Simulation summary

DD-PBE0 predicts that reidite (ZrSiO4) [I41/a] (+0.8% biaxial strain in the (001) plane) has a calculated band-gap energy of 6.60 eV. When unstrained ZrSiO4 (amorphous) is measured, the band gap is 6.0 eV.

HSE gives AlAsIn2P2 [Cm] (under 1 GPa) an average volume per atom of 24.4 Å^3/atom.

rVV10 predicts that Mg2Al2S2Se3 [P-3m1] has an electron effective mass m* of 0.18 m0.

GGA-PBEsol predicts that PtRh [P-6m2] has a density of states within about 0.2 eV of the Fermi energy of 2.054 states/eV per atom, a mean magnitude of the group velocity on the Fermi surface of 3.021 10⁵ m/s, a polarization-averaged intraband plasma energy of 7.425 eV, a ħω_p,ab of 7.280 eV, an intraband plasma frequency ωp (E ∥ c) of 7.705 eV and a direction-averaged ρλ of 3.941 10⁻¹⁶ Ω m².